First-principles data

## free-standing slab model of the anatase (I41/amd) TiO2 (101) surface containing 6 cation layers, 2×1 lateral cell (39 Å²), no adsorbates, 1 substitutional Si at Ti sites, dopants in the subsurface cation layer
LDA on r2SCAN+rVV10 geometries results
remark: not checked against measurements
solution energy (taking up α-cristobalite and giving off rutile TiO2): 0.527 eV per Si
vacuum-level step change ΔΔE_vac (doped minus undoped, dopant side minus opposite side): 0.00 eV